Formula	Symmetry	Theory	Static dielectric constant used in the polaron calculation	⟨ħω_LO⟩ [meV]
Sc3AlO6	R-3	r2SCAN	13.2	90